DFT results

## Sc5Zr4 (space group I4/mmm)
DFT (r2SCAN) results
elastic constant C11: 107 GPa
elastic constant C12: 32.2 GPa
elastic constant C13: 52.4 GPa
elastic constant C33: 86.8 GPa
elastic constant C44: 44.2 GPa
elastic constant C66: 15.8 GPa

## Hf4Ir3Pd (space group Pm)
DFT (r2SCAN) results
elastic constant C46: -0.3 GPa